| formula | space group | case | theory | remark | result | experimental value |
|---|---|---|---|---|---|---|
| FeTa2O6 | C2/m | - | HSE06 | - | maximum spin magnetic moment on a single atom 3.714 μB | FeTa2O6 (P42/mnm): ordered moment 4.08 μB (for Fe) |
| Sn3S2Se4 | - | neutral Sn-on-Se antisite (site 2 of 2) in a sheet, 27-atom cell, from the pure elements | PBEsol | - | formation energy 1.2 eV | - |
| Pt2ZnGa2 | - | (100)-oriented slab, thickness ≈ 14 Å, indices referred to the ordered cell, In substituted for the outermost Ga | r2SCAN | - | electron work function 4.7 eV | - |
| Sn2Ge3Si7 | No. 8 | substitutional Al impurity at the Ge site (Al_Ge) (next to 2 Ge and 2 Si), 1 out of 9 | HSE06 | doubtful: it includes the strain energy of another functional's geometry | energy of substitution 0.6 eV | - |
| Mg2AsPO7 | Cm | neutral O vacancy (site 2 of 5), 55-atom cell, from the pure elements | rev-vdW-DF2 | doubtful: it includes the strain energy of another functional's geometry | formation energy 2.6 eV | - |
| Ti2RuNi2Al5 | P4/mmm | Cd substituting for Al (13-fold site), 1 in 20 | HSE06 | - | DOS near E_F (about ±0.4 eV) 0.418 states/eV per atom | - |
| TaIrRhZn | No. 119 | - | r2SCAN | - | a 4.102 Å; c-axis lattice parameter 6.973 Å | - |
| Nb2Tl5S4Br9 | C2/m | Cd substituting for Tl (6-fold site), 1 in 10 | HSE06 | - | energy of substitution 1.7 eV | - |